{"formula": "TiVPd4", "sg": "Pmmm", "xc": "r2SCAN", "titanium 3d density of states at the Fermi energy per eV per titanium atom": 1.50, "vanadium 3d density of states at the Fermi energy per eV per vanadium atom": 1.56, "palladium 4d density of states at the Fermi energy per eV per palladium atom": 0.31}
{"formula": "Mg2InGa4", "sg": "P1", "xc": "r2SCAN", "indium 5s density of states at the Fermi energy per eV per indium atom": 0.088, "indium 5p density of states at the Fermi energy per eV per indium atom": 0.28, "gallium 4s density of states at the Fermi energy per eV per gallium atom": 0.062, "gallium 4p density of states at the Fermi energy per eV per gallium atom": 0.29}
{"formula": "YAgAu3", "sg": "P21/m", "xc": "r2SCAN", "yttrium 4d density of states at the Fermi energy per eV per yttrium atom": 0.69, "silver 4d density of states at the Fermi energy per eV per silver atom": 0.035, "gold 5d density of states at the Fermi energy per eV per gold atom": 0.052}
{"formula": "SrPdCuAl5", "sg": "Imm2", "xc": "r2SCAN", "strontium 4d density of states at the Fermi energy per eV per strontium atom": 0.28, "palladium 4d density of states at the Fermi energy per eV per palladium atom": 0.13, "copper 3d density of states at the Fermi energy per eV per copper atom": 0.064, "aluminum 3p density of states at the Fermi energy per eV per aluminum atom": 0.24}
{"formula": "Mg8RhBi2", "sg": "C2/m", "xc": "r2SCAN", "rhodium 4d density of states at the Fermi energy per eV per rhodium atom": 0.35, "bismuth 6s density of states at the Fermi energy per eV per bismuth atom": 0.021, "bismuth 6p density of states at the Fermi energy per eV per bismuth atom": 0.15}
{"formula": "La2O", "sg": "P4/mmm", "xc": "r2SCAN", "lanthanum 5d density of states at the Fermi energy per eV per lanthanum atom": 1.18, "lanthanum 4f density of states at the Fermi energy per eV per lanthanum atom": 0.14, "oxygen 2p density of states at the Fermi energy per eV per oxygen atom": 0.10}
{"formula": "Ni7Zn2Ga3", "sg": "Fmmm", "xc": "r2SCAN", "nickel 3d density of states at the Fermi energy per eV per nickel atom": 0.51, "zinc 3d density of states at the Fermi energy per eV per zinc atom": 0.010, "gallium 4s density of states at the Fermi energy per eV per gallium atom": 0.040, "gallium 4p density of states at the Fermi energy per eV per gallium atom": 0.27}
{"formula": "ScAuSi", "sg": "P2_1/m", "xc": "r2SCAN", "scandium 3d density of states at the Fermi energy per eV per scandium atom": 0.27, "gold 5d density of states at the Fermi energy per eV per gold atom": 0.039, "silicon 3p density of states at the Fermi energy per eV per silicon atom": 0.085}